Calculated properties

## SrZrSbAsO8 [Cm]
HSE06 results
remark: doubtful: the cell and its end members may not have kept one structure
energy of mixing from SrZrAs2O8 and SrZrSb2O8 in the C2/m structure: 37.27 meV/atom